When substitutional K on the Sr site in cubic perovskite strontium ferrate(IV) (space group Pm$\bar{3}$m) (1 in 8) is calculated with r²SCAN, the substitutional energy is 4.4 eV.
We ran r²SCAN on substitutional Na on the Li site in VNbLi$_{2}$Se$_{4}$ (space group P$\bar{6}$m2) (1 in 8) and found that its substitutional energy is 0.4 eV.
When Ge substituting for Si in BaRh4Si4 (space group I4/m) (1 in 12) is calculated with SevenNet-l3i5 (machine-learned potential), the substitutional energy is 0.7 eV.
When substitutional Se on the Sb site (next to 1 Ga and 3 In) in Ga$_{2}$InAsSb$_{2}$ (space group P3m1) (1 in 8) is calculated with GGA-PBEsol, the substitutional energy is -0.6 eV.
When substitutional Hg on the Tl site in Tl$_{2}$SrO$_{2}$ (space group R$\bar{3}$m) (1 in 14) is calculated with LDA (remark: doubtful: it includes the strain energy of another functional's geometry), the substitutional energy is 1.4 eV.
We ran HSE on substitutional Ni on the Al site in Al$_{2}$Ta$_{3}$C (space group P4$_{1}$32) (1 in 16) (remark: doubtful: it includes the strain energy of another functional's geometry) and found that its substitutional energy is -0.4 eV.
When Li substituting for Ag in CaMgAgGa (space group F-43m) (1 in 8) is calculated with GGA-PBEsol, the substitutional energy is 0.1 eV.
We ran LDA on substitutional S on the F site (2-fold site) in AgPdF$_{4}$ (space group C2/c) (1 in 16) (remark: doubtful: it includes the strain energy of another functional's geometry) and found that its substitutional energy is 0.9 eV.
We ran r²SCAN on substitutional Zr on the Hf site (site 2 of 2) in SnGaHf$_{4}$N$_{2}$ (space group P$\bar{6}$m2) (1 in 16) and found that its substitutional energy is -0.1 eV.
We ran r²SCAN on substitutional Ti on the Bi site in Bi$_{2}$SrO$_{6}$ (space group P$\bar{3}$1m) (1 in 6) and found that its substitutional energy is -5.0 eV.
We ran GGA-PBEsol on Li substituting for Zn in NbPt9Zn2 (space group P4/mmm) (1 in 4) and found that its substitutional energy is 0.0 eV.
We ran LDA on substitutional P on the C site in AlZrSc$_{2}$C (space group P4/mmm) (1 in 6) (remark: doubtful: it includes the strain energy of another functional's geometry) and found that its substitutional energy is 0.3 eV.
We ran HSE on substitutional Zn on the Cu site in In$_{4}$CuAg (space group Fmmm) (1 in 4) (remark: doubtful: it includes the strain energy of another functional's geometry) and found that its substitutional energy is 0.2 eV.
We ran SevenNet-0 (machine-learned potential) on Nb substituting for Mo (site 2 of 4) in TaMo15 (space group Pm-3m) (1 in 30) and found that its substitutional energy is -0.6 eV.
We ran GGA-PBEsol on substitutional Tl on the Cd site in Cd$_{4}$BeTe$_{5}$ (space group I$\bar{4}$) (1 in 12) and found that its substitutional energy is 1.1 eV.
We ran GGA-PBEsol on substitutional Ni on the Si site (site 5 of 5) in silicon carbide (space group P3m1) (1 in 35) and found that its substitutional energy is 4.4 eV.